Simulation summary

When Ag3K2RbAs2 [R-3m, rhombohedral] (temperature: 600, bands: hse06, carriers: holes, doping: 19) is calculated with r2SCAN's bands fitted to HSE06's (without spin-orbit coupling), the electronic gap of the bands employed (HSE06 hybrid functional) is 1.62 eV.
We ran r2SCAN+U on CrErTeO6 [P-31c, trigonal] and found that its B_0 is 169 GPa.
We ran r2SCAN meta-GGA on Al6Ag5 [C2/m, monoclinic] and found that its cell volume per atom is 16.5 Å^3/atom.
We ran r2SCAN meta-GGA on ScCuGe [P-62m] and found that its mean imaginary relative permittivity ε″ due to interband transitions in the 800–2500 nm range is 24.1, its mean absorption cross section per unit volume of a small sphere in water at wavelengths from 700 to 1350 nm is 4.3 μm² per μm³ and its mean absorption cross section per unit volume of a small sphere in water at wavelengths from 400 to 700 nm is 12.1 μm² per μm³.
We ran r2SCAN+rVV10 on the (11-22) surface of C40 TaSi2 [P6422] and found that its surface energy σ is 2.56 J/m^2.
We ran r2SCAN meta-GGA on ordered MgSe0.75S0.25 [P-43m, cubic] and found that its r2SCAN-calculated ε_inf is 4.13.
When MgB4 [Pnma] is calculated with Meep, on r2SCAN with the gap of HSE06, the wire-grid polarizer extinction ratio at 365 nm is 14.9 dB and the transmission of the wire grid at 365 nm is 75 %.
When HfRb2S4 [Pbca, orthorhombic] is calculated with r2SCAN+rVV10, the cell volume per atom is 27.3 Å^3/atom.
We ran DFT (PBEsol) on Zr5Sb3S [P6_3/mcm, hexagonal] and found that its density is 7.75 g/cm3, its energy relative to competing phases is -24 meV per atom and its N(E_F) is 0.51 per eV per atom.
Experimentally, ZnSiAs2 (I-42d) has a thermal conductivity of 0.14 W/(cm K) (300 K). We ran DFT (PBEsol) on chalcopyrite ZnSiAs2 (temperature: 300, grain: 20) and found that its lattice thermal conductivity κ_l parallel to c at T = 300 K from Boltzmann transport calculations with the PBEsol functional is 17.48 W/m·K.
When InMg2N [P6_3/mmc, hexagonal] is calculated with HSE06 hybrid DFT (remark: without scattering by electrons; metallic, and in good metals electrons carry most of the heat; the lattice part leaves out scattering by electrons, so may be too high), the κ_e at 300 K (Wiedemann–Franz, r2SCAN) is 18.00 W/m·K, the lattice thermal conductivity κ_a at 300 K (Boltzmann transport, HSE06 hybrid functional) is 9.74 W/m·K, the lattice thermal conductivity κ_b at 300 K from HSE06 BTE calculations is 9.74 W/m·K, the c-axis lattice thermal conductivity at 300 K from the Boltzmann transport equation with HSE06 is 2.00 W/m·K, the Tr(κ_L)/3 of the isotope-pure crystal at 300 K from the phonon Boltzmann equation with HSE06 is 7.51 W/m·K and the κ_L along the highest-κ_L direction (BTE, HSE06, 300 K) is 9.74 W/m·K.
We ran HSE06 hybrid DFT on CdAg2SiSe4 [I-42m, tetragonal] and found that its theoretical VBM–CBM gap is 1.40 eV.
In experiments on Ag2CO3 (P21/m), the density is 6.077 g/cm³ (monoclinic, 293 K). When monoclinic Ag2CO3 is calculated with r2SCAN meta-GGA, the density is 6.10 g/cm3, the energy relative to competing phases is -56 meV per atom and the cohesion energy is 4.48 eV/atom.
We ran r2SCAN meta-GGA on the (11-1) surface of Cu2HgGeSeS3 [Cm] and found that its surface energy σ is 0.43 J/m^2.
When Mg2Cd2TeSe3 [C2] is calculated with HSEsol, the theoretical VBM–CBM gap is 2.29 eV.
When YGd3O6 [Ia-3, cubic] is calculated with HSE06, on the structure from r2SCAN, of the electrons alone, at long wavelengths, the birefringence Δn calculated with HSE06 is 0.000 and the n (HSE06) is 1.921.
When CuAu-I In0.5Al0.5As is calculated with r2SCAN with independent particles and HSE06's gap, the polarization-dependent absorption edge shift is 0.30 eV, the independent-particle electronic dielectric constant is 9.15, the maximum theoretical power conversion efficiency (PCE) of a solar absorber layer 500 nm thick is 25.3 % and the α(589 nm) is 2.99 per μm.
We ran r2SCAN meta-GGA on the Pd3Pr2Ge5 (101) surface [Ibam, orthorhombic] and found that its surface energy σ is 0.95 J/m^2.
We ran r2SCAN meta-GGA on TbFe2Al [P-3m1] and found that its cell volume per atom is 16.9 Å^3/atom.
When ordered In0.75Al1.25O3 [Ia-3d, cubic] is calculated with r2SCAN meta-GGA, the theoretical Kane energy parameter of the lowest vertical band-to-band transition is 0.00 eV.
When HgBeGe2P4 [I-4, tetragonal] is calculated with HSE06 hybrid DFT, the p-type Fermi surface complexity factor calculated with the HSE06 hybrid functional is 0.9, the smallest principal hole effective mass (HSE06) is 0.37 m₀, the largest eigenvalue of the HSE06 hole effective mass tensor is 0.41 m₀, the smallest HSE06-calculated vertical energy distance from the hole band to the next band near the VB edge is 0.09 eV, the assured N_v*K* for holes (HSE06) is 0.9 and the assured HSE06 hole DOS effective mass is 0.37 m₀.
We ran r2SCAN meta-GGA on Co8N [Fm-3m, cubic] and found that its cell volume per atom is 10.2 Å^3/atom.
We ran r2SCAN meta-GGA on ordered Ag2Te0.5Se2.5 [I4/m, tetragonal] and found that its cell volume per atom is 21.9 Å^3/atom.
We ran HSE06, on the structure from r2SCAN on Al4CdAs4S [R3m, rhombohedral] and found that its high-frequency dielectric constant (HSE06) is 7.55.